DFT results

| formula | system | method | remark | result |
|---|---|---|---|---|
| B-tantala | interstitial B atom | r2SCAN with HSE06 band edges | a lower state may be missing; a further charge may be stable | most positive stable charge 3 e; lowest stable charge state 1 e |
| tetragonal PTO | interstitial C atom | HSE06 | a lower state may be missing; this method missed its lab check | most positive stable charge 4 e; lowest stable charge state -2 e |
| 4H-silicon carbide | interstitial H atom | HSE06 | a lower state may be missing | most positive stable charge 1 e; lowest stable charge state -1 e |
| rhombohedral bismuth(III) telluride | interstitial C atom | HSE06 | a lower state may be missing; a charge may not be stable; this method missed its lab check | most positive stable charge 4 e |